Relaxed structures from a DFT study of Ti on Hf's site next to a vacancy of Hf in HfSiO4 (I41/amd)

They can include metastable forms, forms that only their symmetry keeps from distorting, and reference structures, such as a clean host or a free molecule. Many lattices were held, and may come from another functional. Learned potentials proposed many of the starting structures, and made any amorphous part.

A supercell with the defect (28 Hf, 120 O, 30 Si and 1 Ti atoms, charge -1, net moment 1 μB), relaxed in HSE06:
179
Lattice="9.8718 3.2906 8.9562 3.2906 -9.8718 -8.9562 -3.2906 9.8718 -8.9562" pbc="T T T"
O -0.008 0.424 -16.776
Si 0.006 1.629 -15.686
O 1.251 -1.633 -15.252
O 1.221 1.621 -14.608
Hf 3.298 1.647 -14.179
O 3.33 -0.423 -13.758
O 0.088 3.718 -13.135
Si 3.345 -1.626 -12.654
Hf 0.011 1.646 -12.703
O 2.075 1.626 -12.283
O 4.499 1.664 -12.267
O 2.076 -4.93 -12.239
O 2.096 -1.613 -11.605
O 4.542 -1.624 -11.566
Ti -0.03 4.947 -11.37
Si 3.293 -4.925 -11.172
Si 3.281 1.65 -11.196
O -0.045 2.905 -10.862
O 0.002 0.47 -10.79
O 6.57 0.45 -10.786
O 6.572 2.872 -10.755
O 3.294 -6.136 -10.096
O 3.29 -3.714 -10.099
O 3.273 0.455 -10.096
O 3.247 2.873 -10.122
Hf 3.283 -8.204 -9.699
Hf 3.311 -1.635 -9.703
Si 6.572 1.646 -9.691
Si -0.023 1.722 -9.739
Hf 3.259 4.933 -9.714
O 0.64 4.937 -9.432
O 1.207 -1.638 -9.295
O 5.314 4.939 -9.285
O 5.283 -1.659 -9.203
O 5.379 -4.937 -8.626
O 1.169 1.705 -8.628
O 5.345 1.65 -8.619
O 7.771 1.662 -8.595
O -1.176 8.23 -8.617
Hf 3.296 -4.924 -8.209
Si 6.568 -1.657 -8.213
Hf 3.265 1.637 -8.212
Si 6.551 4.941 -8.218
Si -0.281 5.027 -8.117
O 3.293 -7.016 -7.797
O 3.258 -2.862 -7.782
O 3.243 -0.418 -7.779
O 3.198 3.732 -7.837
O 3.195 6.123 -7.827
O 6.592 -2.862 -7.096
O 6.553 -0.437 -7.115
O 6.572 3.726 -7.138
O -0.131 3.752 -7.118
O 6.562 6.153 -7.133
O 0.047 6.177 -7.031
Hf 6.589 -4.934 -6.713
Si 3.279 -1.643 -6.713
Hf 6.588 1.628 -6.723
Hf -0.019 1.661 -6.714
Si 3.248 4.923 -6.724
Hf 0.02 8.247 -6.695
O 2.106 -4.94 -6.313
O 4.524 -4.933 -6.34
O 8.7 1.53 -6.346
O 2.062 1.659 -6.308
O 4.491 1.66 -6.314
O 2.101 8.234 -6.31
O 4.524 8.193 -6.292
O 8.683 -1.521 -5.683
O 4.493 4.929 -5.679
O 8.662 4.931 -5.651
O 2.075 -1.653 -5.62
O 4.501 -1.638 -5.641
O 2.061 4.889 -5.622
Hf 6.583 4.952 -5.259
Si 3.329 -4.941 -5.249
Hf 6.581 -1.642 -5.245
Si 3.282 1.647 -5.227
Si 9.896 1.623 -5.239
Hf 0.002 4.947 -5.175
Si 3.307 8.213 -5.204
O 6.521 -6.155 -4.792
O 6.572 -3.728 -4.797
O 0.016 0.433 -4.805
O 6.581 0.432 -4.817
O 0.004 2.856 -4.818
O 6.603 2.856 -4.826
O 0.027 7.022 -4.765
O 6.7 7.001 -4.803
O 3.378 -3.733 -4.168
O 9.82 -3.738 -4.161
O 9.854 2.85 -4.162
O 3.261 6.969 -4.176
O 3.299 9.447 -4.157
O 3.282 0.431 -4.145
O 9.913 0.433 -4.125
O 3.295 2.856 -4.142
Si 6.529 -4.939 -3.714
Hf 3.28 -1.658 -3.729
Hf 9.876 -1.638 -3.719
Si 0 1.648 -3.729
Si 6.592 1.643 -3.738
Hf 3.274 4.942 -3.732
Si 6.686 8.211 -3.666
O 7.798 -1.653 -3.337
O 1.205 -1.63 -3.315
O 5.37 -1.642 -3.33
O 1.21 4.922 -3.301
O 5.362 4.926 -3.336
O 7.803 4.881 -3.341
O 5.351 8.158 -2.817
O 8.059 8.224 -2.752
O 5.375 1.638 -2.658
O 7.804 1.636 -2.653
O 5.319 -4.93 -2.609
O 7.747 -4.95 -2.629
O 1.214 1.673 -2.65
Si 6.582 -1.658 -2.253
Si 6.584 4.839 -2.293
Hf 9.856 -4.942 -2.246
Hf 3.29 1.627 -2.242
Hf 9.893 1.661 -2.238
Hf 3.461 8.223 -2.164
O 3.263 -2.895 -1.891
O 9.857 -2.857 -1.828
O 3.305 -0.463 -1.833
O 9.869 -0.428 -1.817
O 3.3 3.701 -1.824
O 3.292 6.12 -1.845
O 6.571 -2.877 -1.172
O 6.594 -0.451 -1.163
O 6.572 3.685 -1.175
O 6.662 6.138 -1.21
O 6.555 10.432 -1.072
Si 3.301 -1.705 -0.772
Si 3.296 4.924 -0.753
Si 9.867 -1.645 -0.736
Hf 6.589 1.611 -0.747
O 11.05 -4.916 -0.345
O 2.081 1.641 -0.337
O 4.51 1.628 -0.34
O 8.659 1.647 -0.335
O 4.428 8.219 -0.349
O 4.521 -1.692 0.31
O 8.651 -1.657 0.339
O 11.082 -1.649 0.343
O 4.519 4.926 0.318
O 8.604 5.002 0.273
O 8.03 8.631 0.27
Si 3.295 1.644 0.742
Hf 6.605 11.516 0.65
Hf 6.582 -1.657 0.755
Si 9.873 1.654 0.751
Hf 6.559 4.892 0.795
O 6.586 2.814 1.148
O 6.585 0.405 1.163
O 7.117 9.283 1.191
O 6.511 6.76 1.42
O 3.311 0.436 1.828
O 9.869 0.438 1.836
O 3.292 2.858 1.823
O 9.867 2.879 1.818
Si 6.586 1.618 2.249
Hf 9.891 -1.638 2.279
Si 6.638 8.058 2.276
O 5.337 4.781 2.698
O 7.801 4.82 2.688
O 5.37 1.642 3.325
O 7.801 1.63 3.323
O 7.807 8.139 3.412
Si 6.569 4.885 3.747
Hf 9.874 1.633 3.76
O 9.96 -0.445 4.166
O 6.581 3.705 4.863
Hf 6.587 1.614 5.244
O 8.661 1.661 5.634
O 8.646 4.972 6.297
Si 9.865 1.664 6.741
O 9.873 2.949 7.763
